Calculated properties

Si3C (No. 44) (-4.5% biaxial strain in the (001) plane, other dimensions held) was studied in r2SCAN, where its wavenumber of the lowest-lying optical phonon at the Brillouin zone centre (negative if imaginary) equals 56.16 cm⁻¹.

Within PBEsol, InAg2CaS4 (No. 121) is found to have a wavenumber of the lowest-lying optical phonon at the Brillouin zone centre (negative if imaginary) of 39.24 cm⁻¹.

Within r2SCAN+D3(BJ), AlTlSSe (No. 6) is found to have a wavenumber of the lowest-lying optical phonon at the Brillouin zone centre (negative if imaginary) of 31.87 cm⁻¹.

Within r2SCAN, SnCdNa2Te4 (No. 82) (on the lattice of Na2ZnSnTe4) is found to have a wavenumber of the lowest-lying optical phonon at the Brillouin zone centre (negative if imaginary) of 22.46 cm⁻¹.